Compound  Space group  Theory  V/N [Å3/atom]
ordered Mg0.5Cd0.25Zn0.25O  P4mm  DFT-PBEsol  10.6
Ti4C3N  Pm-3m  DFT-PBEsol  9.7